Task: estimate the HSE result for the Ga_{Al}-N_{O} complex in corundum (aluminum oxide) (charge +2, spin 1/2, about C1 symmetry, nucleus: O with 4 Al at 1.84 to 2.01 Å, 2.41 Å from the atom with the most spin).
Answer: principal ¹⁷O hyperfine value (smallest in size) -0.71 MHz, principal ¹⁷O hyperfine value (middle in size) -0.78 MHz, principal ¹⁷O hyperfine value (largest in size) -41.8 MHz and core-polarization part of the isotropic ¹⁷O hyperfine coupling 11.0 MHz

Task: estimate the RPBE//r2SCAN+rVV10 result for the reaction Cl(g) → Cl(surface) on Cl adsorbed on clean Rh(100), coverage 20.9 nm⁻² (1.15 nm² surface cell) (remark: r2SCAN+rVV10 missed its lab check; a rebuilt layer, which a real surface needn't reach; r2SCAN+rVV10's magnetism here may be an artefact).
Answer: mean reaction energy (from zero up to this coverage) -2.02 eV

Task: estimate the rev-vdW-DF2//r2SCAN+rVV10 result for the reaction H(surface) + 1/2 I2(g) → I(surface) + 1/2 H2(g) on H-terminated 4H-SiC(000-1) (one H per top C) with 9.2 H per nm² replaced by I (0.98 nm² surface cell) (remark: r2SCAN+rVV10 missed its lab check on metals; on the hexagonally stacked one of this polytype's two terraces; this coverage is unstable against its neighbours, or a lower structure was missed).
Answer: mean reaction energy (from zero up to this coverage) 1.53 eV

Q: What does rev-vdW-DF2 give for the reaction CH2NH* → CH2* + NH* on Co/Si-terminated CoSi2(110) (remark: this method missed its lab check)?
A: The activation barrier from the adsorbed reactant is 0.87 eV and the energy of the transition state relative to the gas-phase reactant is -1.07 eV.

Task: estimate the r2SCAN with HSE06 band edges result for Ca on Al's site in InAl3P4 (space group P-43m) (an ordered alloy, in the growth that favours it most, with chemical potentials relative to the elements of -2.4 eV for Ca and -1.25 eV for Al) (remark: not converged with the cell's size; not checked against measurements).
Answer: formation energy with Fermi level at valence band top (charge -1) 3.04 eV and formation energy with Fermi level in mid gap 1.84 eV

Q: What does r2SCAN+rVV10 on rev-vdW-DF2 geometries give for an ordered monolayer of the alkyne C12H5F17 (R-C≡CH → RCC* + ½ H2, R = 1H,1H,2H,2H-perfluorodecyl) on clean cobalt (0001) surface (Γ = 3.17 molecules nm⁻², 1/cell) (remark: not checked against measurements)?
A: The reaction energy per molecule (from the uncoated surface and the gas, negative if favourable) is -3.06 eV and the work function of the uncoated surface is 5.11 eV.

Q: What does r²SCAN give for monoclinic (P21/c) HfO₂ with Y on 6.25% and Ce on 3.12% of cation sites and compensating vacancies on 1.56% of O sites (0 GPa, Hf₂₉Y₂CeO₆₃ quasirandom supercell, single configuration) (remark: not checked against measurements)?
A: The mean optical permittivity is 4.57.

Task: estimate the r2SCAN with HSE06 band edges result for Nᵢ in cubic lanthana (space group Ia-3) (remark: a lower state may be missing; r2SCAN misplaces the host's 4f levels; the host's gap may be too narrow).
Answer: transition level above valence band (+3/+2) 0.93 eV, transition level below conduction band (+3/+2) 3.99 eV, transition level above valence band (+2/0) 1.88 eV, transition level below conduction band (+2/0) 3.05 eV, transition level above valence band (0/-1) 2.57 eV and transition level below conduction band (0/-1) 2.35 eV

Q: What does RPBE on r2SCAN geometries give for vacancy-mediated beryllium diffusion in hexagonal molybdenum phosphide (space group P-6m2) (Mo sublattice, paired with V_Mo, rich limits at the elemental references or the onset of spontaneous vacancy formation, other compounds not considered) (remark: the same calculation in r2SCAN missed its lab check; a structure wasn't relaxed in its final electronic state; an upper bound; diffusion in real samples may be far faster)?
A: The activation energy of diffusion with equilibrium vacancies (Mo-rich) is 5.52 eV and the activation energy of diffusion with equilibrium vacancies (P-rich) is 4.26 eV.

Q: What does ωB97M-V/SMD//B3LYP-D4 give for the aqueous cleavage of the In-O bond of [In(OH)3-OSi(OH)3]⁻ (a cluster model of a silicate of In) by H2O2 (keeping its O-O bond) (3 further explicit waters, etchant at 1 mol/L, a path on which the metal first binds the new group) (remark: this method missed its lab check; includes the metal's uptake of water; the metal may hold too few waters; forms with a further bridge, which can be much lower, were left out)?
A: The electronic energy of the first transition state relative to the separated reactants (In-O forms) is -73.8 kJ/mol and the electronic energy of the second intermediate relative to the separated reactants (with the bond whole and a new group other than water on the metal) is -60.8 kJ/mol.

Task: estimate the PBE0-D3(BJ)//ωB97X-D3(BJ) result for the gas-phase dissociative ionization e⁻ + IrCp(NCMe) → IrCp + MeCN⁺ + 2 e⁻ (NCMe: acetonitrile) (remark: not checked against measurements).
Answer: thermochemical threshold energy at 0 K 14.93 eV

Task: estimate the ωB97M-V//r2SCAN+rVV10 result for PH3 adsorbed on fluorinated bixbyite Y2O3(111), with 9.3 F per nm² (coverage 0.52 per nm², intact) (remark: not checked against measurements; one of several forms of this termination).
Answer: adsorption energy (negative if bound) -0.49 eV